Calculated properties

## reaction Mo((CH3)3CN)2(N(CH3)2)2* → Mo((CH3)3CN)2(CH3NCH2)(N(CH3)2)* + H* on Si-terminated Mo3Si(110)
harmonic transition-state theory on optB88-vdW//rev-vdW-DF2 results
remark: the same calculation in rev-vdW-DF2 missed its lab check on barriers
log10 kf(200 °C) in s⁻¹: 5.2
log10 kf(300 °C) in s⁻¹: 6.6
log10 kf(400 °C) in s⁻¹: 7.6
log10 of the reverse rate coefficient in s⁻¹ per surface site at 300 °C, for unit coverages of the reacting species: 8.7
log10 of the reaction probability per incident gas molecule at 300 °C: 0.0

## decomposition of surface-bound CH3CHCH2 to surface-bound CH3CCH2 and hydrogen adatom on Mo(110)
harmonic transition-state theory on rev-vdW-DF2 results
remark: this method missed its lab check on barriers
log10 kf(200 °C) in s⁻¹: 10.1
log10 kf(300 °C) in s⁻¹: 10.7
log10 kf(400 °C) in s⁻¹: 11.1
log10 of the reverse rate coefficient in s⁻¹ per surface site at 300 °C, for unit coverages of the reacting species: 5.0
log10 of the reaction probability per incident gas molecule at 300 °C: 0.0

## decomposition of surface-bound CH3CCHC to surface-bound CH2CCHC and hydrogen adatom on Rh(111)
harmonic transition-state theory on optB88-vdW//rev-vdW-DF2 results
remark: the same calculation in rev-vdW-DF2 missed its lab check on barriers
log10 kf(200 °C) in s⁻¹: 8.0
log10 kf(300 °C) in s⁻¹: 8.8
log10 kf(400 °C) in s⁻¹: 9.3
log10 of the reverse rate coefficient in s⁻¹ per surface site at 300 °C, for unit coverages of the reacting species: 7.4

## cleavage of oxygen from surface-bound CO2, with CO and O both staying adsorbed, on tetragonal WSi2(112) terminated by silicon
harmonic transition-state theory on r2SCAN+rVV10//rev-vdW-DF2 results
remark: the same calculation in rev-vdW-DF2 missed its lab check on barriers
log10 kf(200 °C) in s⁻¹: 6.5
log10 kf(300 °C) in s⁻¹: 7.8
log10 kf(400 °C) in s⁻¹: 8.8
log10 of the reaction probability per incident gas molecule at 300 °C: -0.1

## the reaction Ta(N(CH3)2)2(NH)* + H* → Ta(N(CH3)2)(NH)* + HN(CH3)2* on N-terminated ε-TaN(10-11)
harmonic transition-state theory on rev-vdW-DF2 results
remark: this method missed its lab check on barriers; the saddle is only one stage's, and another may be higher; DFT didn't follow the whole path
log10 of the forward rate constant in s⁻¹ at 200 °C, per site at unit coverages: -13.3
log10 of the forward rate constant in s⁻¹ at 300 °C, per site at unit coverages: -8.5
log10 of the forward rate constant in s⁻¹ at 400 °C, per site at unit coverages: -5.2
log10 of the reverse rate coefficient in s⁻¹ per surface site at 300 °C, for unit coverages of the reacting species: 3.3

## the reaction Al(CH3)ClF* → AlClF* + CH3* on Al-terminated Al3Ta(110)
harmonic transition-state theory on rev-vdW-DF2 results
remark: this method missed its lab check on barriers
log10 kf(200 °C) in s⁻¹: 3.0
log10 kf(300 °C) in s⁻¹: 4.6
log10 kf(400 °C) in s⁻¹: 5.7
log10 of the reverse rate coefficient in s⁻¹ per surface site at 300 °C, for unit coverages of the reacting species: 10.3
log10 of the reaction probability per incident gas molecule at 300 °C: 0.0

## CH3NC(C)O(a) → CH3NCO(a) + C(a) on the ruthenium (10-11) surface
harmonic transition-state theory on rev-vdW-DF2 results
remark: this method missed its lab check on barriers
log10 kf(200 °C) in s⁻¹: 6.9
log10 kf(300 °C) in s⁻¹: 8.0
log10 kf(400 °C) in s⁻¹: 8.8
log10 of the reverse rate coefficient in s⁻¹ per surface site at 300 °C, for unit coverages of the reacting species: 1.5

## acac loss from adsorbed SiH2OC(CH3)(CHC(CH3)(O)), giving acac* + SiH2*, on Co/Si-terminated CoSi(100), acac: acetylacetonate
harmonic transition-state theory on r2SCAN+rVV10//rev-vdW-DF2 results
remark: the same calculation in rev-vdW-DF2 missed its lab check on barriers; the slab's lower magnetic state isn't used; further bonds break past the saddle
log10 kf(200 °C) in s⁻¹: 1.5
log10 kf(300 °C) in s⁻¹: 3.5
log10 kf(400 °C) in s⁻¹: 5.0
log10 of the reverse rate coefficient in s⁻¹ per surface site at 300 °C, for unit coverages of the reacting species: 6.8

## decomposition of surface-bound SiSiSi to surface-bound Si2 and silicon adatom on Ir(111)
harmonic transition-state theory on rev-vdW-DF2 results
remark: this method missed its lab check on barriers; an adsorbate's atoms are at most weakly bonded to each other; the barrier may be too low, as DFT didn't follow the whole path; a reactant or product has no intact minimum
log10 kf(200 °C) in s⁻¹: 8.3
log10 kf(300 °C) in s⁻¹: 9.0
log10 kf(400 °C) in s⁻¹: 9.6

## surface step CH2C* + O* → CHC* + OH* on the (0001) face of cobalt
harmonic transition-state theory on RPBE//rev-vdW-DF2 results
log10 of the forward rate constant in s⁻¹ at 200 °C, per site at unit coverages: -1.3
log10 of the forward rate constant in s⁻¹ at 300 °C, per site at unit coverages: 1.2
log10 of the forward rate constant in s⁻¹ at 400 °C, per site at unit coverages: 3.0
log10 of the reverse rate coefficient in s⁻¹ per surface site at 300 °C, for unit coverages of the reacting species: 2.7

## CH3CH* → CH2CH* + H* on the Mo/Si-terminated (110) surface of tetragonal MoSi2
harmonic transition-state theory on RPBE//rev-vdW-DF2 results
log10 kf(200 °C) in s⁻¹: 6.2
log10 kf(300 °C) in s⁻¹: 7.3
log10 kf(400 °C) in s⁻¹: 8.1
log10 of the reverse rate coefficient in s⁻¹ per surface site at 300 °C, for unit coverages of the reacting species: 8.9

## reaction Ti(CH3CH(CH3)O)4* + H* → Ti(CH3CH(CH3)O)3* + CH3CH(CH3)OH* on Al-terminated γ-TiAl(110)
harmonic transition-state theory on rev-vdW-DF2 results
remark: this method missed its lab check on barriers
log10 of the forward rate constant in s⁻¹ at 200 °C, per site at unit coverages: -7.1
log10 of the forward rate constant in s⁻¹ at 300 °C, per site at unit coverages: -3.2
log10 of the forward rate constant in s⁻¹ at 400 °C, per site at unit coverages: -0.5
log10 of the reverse rate coefficient in s⁻¹ per surface site at 300 °C, for unit coverages of the reacting species: 6.8